Q: What does DD-RSH-CAM give for substitutional bromine on the arsenic site in tetragonal Al2SbAs [P-4m2, no. 115] (chemically ordered alloy)?
A: The nearest-neighbour Br–Al distance, charge state +2 is 2.77 Å and the off-center displacement of Br (charge state +2) is 0.02 Å.

Task: estimate the DD-RSH-CAM result for Br replacing N (Br_{N}) in YAl3N4 (yttrium aluminum nitride) [Cm, No. 8] (an ordered alloy, on the 2a site with 4 Al neighbours at a mean 2.02 Å).
Answer: nearest-neighbour Br–Al distance, charge state +2 2.51 Å, off-center displacement of Br (charge state +2) 0.09 Å, nearest-neighbour Br–Al distance, charge state +1 2.62 Å, off-center displacement of Br (charge state +1) 0.08 Å, nearest-neighbour Br–Al distance, charge state 0 2.63 Å and off-center displacement of Br (charge state 0) 0.09 Å